At the r²SCAN+rVV10 level, Ag$_4$P$_3$ (space group C2/m) (spin polarization neglected) shows a density of 6.89 g/cm³, a cohesive energy of 3.32 eV/atom and a states at Fermi level of 0.095 per eV per atom.

According to r²SCAN+rVV10, Y$_3$(C$_6$N$_9$)(CN$_2$)$_3$ (space group C2/m) has a density of 2.38 g/cm³, an energy above competing phases of 159 meV/atom and a cohesive energy of 6.17 eV/atom.